DFT results

Compound  Space group  Case  Theory  Remark  Result
NbCo$_{2}$Te$_{3}$  P2$_{1}$/m  -  r2SCAN  -  electronic density of states near the Fermi level (within about 0.4 eV) 0.458 states/eV per atom; spin polarisation near the Fermi level -43.25 %; largest atomic spin magnetic moment 1.637 Bohr magnetons
KBiS$_{2}$  P$\bar{3}$m1  (10$\bar{1}$0) facet, t$_{film}$ = 10.5 Å  TPSS  -  conduction band minimum below the vacuum level 3.30 eV
Co$_{5}$Al  P$\bar{6}$2m  neutral vacant Co site (VCo) (next to 3 Al and 9 Co), in the aluminum-rich limit, using a cell of 36 atoms  r2SCAN  -  E$_{f}$ 1.44 eV
MoAl$_{5}$  P6$_{3}$22  -  optB88-vdW  -  electronic density of states near the Fermi level (within about 0.4 eV) 0.203 states/eV per atom
RbBS2  R-3c  (10-10) surface, 7.6 Å film  HISS+SOC  -  theoretical min. direct gap 4.233 eV
SbSe2  P-3m1  -  vdW-DF2  doubtful: it relaxed to a cell whose proportions differ from the given one's by over 8%  electronic density of states near the Fermi level (within about 0.2 eV) 0.831 states/eV per atom; Fermi velocity averaged over the Fermi surface 3.999 10⁵ m/s
Ba$_{5}$Sr$_{2}$  R$\bar{3}$m  (11$\bar{2}$0) facet, t$_{film}$ = 6.8 Å  BEEF-vdW  -  electronic density of states near the Fermi level (within about 0.2 eV) 1.418 states/eV per atom
Mg$_{4}$LaGa$_{3}$  P4/mmm  neutral vacant Ga site (VGa) (9-fold site), calculated in a cell of 32 atoms  OFR2  -  electronic density of states near the Fermi level (within about 0.4 eV) 0.400 states/eV per atom
Co$_{2}$WSi$_{3}$  P$\bar{4}$m2  substitutional Mo impurity at the W site (MoW), 1/4 substitution  rSCAN  doubtful: it includes the strain energy of another functional's geometry  substitutional energy -0.27 eV
HfZrTi$_{2}$Mn$_{2}$Ru$_{2}$  P$\bar{4}$m2  -  PBEsol  -  mean atomic volume 14.7 Å³/atom
WIr$_{2}$Al  -  thin (110)-oriented layer, approximately 10 Å thick  PBEsol  -  electronic density of states near the Fermi level (within about 0.2 eV) 0.660 states/eV per atom
Ca$_{3}$Cu$_{2}$O$_{4}$Br$_{2}$  I4/mmm  neutral vacant Ca site (VCa) (8-fold site), 33 atoms per supercell, pure elements as reference  LDA  doubtful: it includes the strain energy of another functional's geometry  E$_{f}$ 7.21 eV
V$_{2}$In  I4/mmm  (100) facet, t$_{film}$ = 6.3 Å  r2SCAN  -  electronic density of states near the Fermi level (within about 0.2 eV) 1.228 states/eV per atom
Pt$_{3}$Ag  P$\bar{6}$m2  substitutional Cu impurity at the Ag site (CuAg), 1/9 substitution  PET-OMAD-S (machine-learned potential)  -  substitutional energy -0.16 eV
MgZn$_{2}$Al$_{3}$Sb$_{3}$Te$_{3}$  Cm  -  HSE06  -  mean atomic volume 29.9 Å³/atom
RhCo2Ni3Al6  Amm2  Pd substituting for Co (site 2 of 2), 1 in 4  WC  doubtful  net magnetic moment of the simulation cell (spin only) 1.245 Bohr magnetons